Simulation summary

formula, case, functional, remark, ¹¹⁵In quadrupolar coupling constant C_Q [MHz]
reduced-density amorphous InGaZnO4 (ρ = 5.53 g cm⁻³), "In atom (bonded to 5 O; to 4 O without the defect; 3.01 Å from the defect) at interstitial H (charge -1; as a hydroxyl; nearest metals Zn at 2.3 Å, Zn at 2.4 Å, Ga at 3.0 Å, In at 3.0 Å and Zn at 3.0 Å)", HSE06 on r2SCAN geometries, "such values missed their lab check, which had only other elements; a learned potential made the glass; metals trap two of the electrons, and in HSE06 such forms are almost never as stable as charge +1; includes a lasting rearrangement of the glass", 211